First-principles data

| Formula | Space group | Method | Maximum on-site magnetic moment [μ_B] | Magnetic polarization J [T] | Magnitude of the spin polarization at the Fermi level [%] | E(lowest non-FM order) − E(FM) [meV per magnetic atom] |
|---|---|---|---|---|---|---|
| tetragonal Pd21V4 | I4/m, #87 | r2SCAN meta-GGA | 1.68 | 0.21 | 49 | 20 |